Crystal	Symmetry	System	Functional	Near-Fermi-level density of states (DOS, window half-width ≈ 0.4 eV) [states/eV per atom]
InHf$_{3}$N	#63	Si replacing In, 1 in every 6 substituted	MGGAC	0.443